At the DFT-r2SCAN level, Sc₈C₃OS₃ (space group R3̄m) shows a heat of formation of -1.67 eV atom⁻¹.
According to DFT-r2SCAN, NaAg₅Cl₆ (space group C2/m) has a heat of formation of -0.88 eV atom⁻¹.
At the DFT-r2SCAN level, HfWGa (space group Pmmn) shows a heat of formation of -0.32 eV atom⁻¹.
According to r2SCAN+rVV10, Rb₃Li₂PuBr₉ (space group P3̄m1) has a heat of formation of -1.80 eV atom⁻¹.
At the DFT-r2SCAN level, Ni₃Pt (space group Pmmn) shows a heat of formation of -0.05 eV atom⁻¹.
At the r2SCAN+U+rVV10 level, NaPb₂MnBr₈ (space group P2/m) shows a heat of formation of -1.07 eV atom⁻¹.
At the DFT-r2SCAN level, La₃Ag₃Ga₈ (space group Immm) shows a heat of formation of -0.55 eV atom⁻¹.
According to DFT-r2SCAN, Ba₂AgGa (space group P2₁/m) has a heat of formation of -0.34 eV atom⁻¹.
At the DFT-r2SCAN level, Ca₉O₂F₁₄ (space group P3̄) shows a heat of formation of -4.04 eV atom⁻¹.
According to r2SCAN+rVV10, C₂₄H₂₂ClNO₃ (space group P1) has a heat of formation of -0.12 eV atom⁻¹.
According to DFT-r2SCAN, Ti2Au2Ga (space group Cmmm) has a heat of formation of -0.41 eV atom⁻¹.
According to r2SCAN+U+rVV10, MnH₁₀As₄O₁₆ (space group P1̄) has a heat of formation of -1.29 eV atom⁻¹.
At the r2SCAN+rVV10 level, Cs₂TlP (space group Imm2) shows a heat of formation of -0.36 eV atom⁻¹.
According to r2SCAN+U, Na₃LiNiSeO₆ (space group C2) has a heat of formation of -1.56 eV atom⁻¹.
According to DFT-r2SCAN, V₃Cr₂B₆ (space group Cmmm) has a heat of formation of -0.70 eV atom⁻¹.
At the DFT-r2SCAN level, Ta₃NbCr₈ (space group P3m1) shows a heat of formation of 0.09 eV atom⁻¹.
According to DFT-r2SCAN, LaNiRuAs₂ (space group P4/nmm) has a heat of formation of -0.91 eV atom⁻¹.
At the DFT-r2SCAN level, AuSb (space group P6₃/mmc) shows a heat of formation of 0.02 eV atom⁻¹.
According to DFT-r2SCAN, La₂Ag₃Zn (space group Pmm2) has a heat of formation of -0.32 eV atom⁻¹.
According to DFT-r2SCAN, CaAgRhF₆ (space group P4₂nm) has a heat of formation of -2.46 eV atom⁻¹.
According to DFT-r2SCAN, NiAs-type IrSn has a heat of formation of -0.25 eV atom⁻¹.
According to DFT-r2SCAN, Er₁₁In₆Ge₄ (space group I4/mmm) has a heat of formation of -0.80 eV atom⁻¹.
At the DFT-r2SCAN level, Ti₄V₂C₃S₃ (space group C2/c) shows a heat of formation of -1.24 eV atom⁻¹.
According to DFT-r2SCAN, TiFeIrZn (space group I4̄m2) has a heat of formation of -0.41 eV atom⁻¹.
At the r2SCAN+rVV10 level, P₁₁H₃ (space group Cm) shows a heat of formation of 0.03 eV atom⁻¹.
According to DFT-r2SCAN, ScMnRhPd (space group F4̄3m) has a heat of formation of -0.76 eV atom⁻¹.
According to DFT-r2SCAN, SrCu2Si (space group R-3m) has a heat of formation of -0.32 eV atom⁻¹.
According to DFT-r2SCAN, PaFeH₆ (space group R3̄m) has a heat of formation of -0.29 eV atom⁻¹.
At the DFT-r2SCAN level, 3R-lithium titanium disulfide shows a heat of formation of -1.63 eV atom⁻¹.
At the DFT-r2SCAN level, Ni₂SiP (space group P2₁/c) shows a heat of formation of -0.43 eV atom⁻¹.
According to DFT-r2SCAN, Mn₃Pd₂Pt₃ (space group Cmmm) has a heat of formation of -0.58 eV atom⁻¹.
At the r2SCAN+rVV10 level, LaYPTe (space group R3m) shows a heat of formation of -1.79 eV atom⁻¹.